First-principles data

formula; space group; system; functional; remark; isotropic ²⁷Al hyperfine coupling a [MHz]; axial ²⁷Al hyperfine coupling b (A∥ = a + 2b) [MHz]
wurtzite aluminium nitride; P6₃mc, #186; nearest-neighbor Y_Al–Hf_Al pair, charge -1, spin 1, about Cs symmetry, nucleus: Al with 4 N at 1.80 to 1.92 Å, 3.27 Å from the atom with the most spin, mean of 2 alike; PBEsol on HSE06 geometries; the isotropic part lacks core polarization; 18.7; 0.79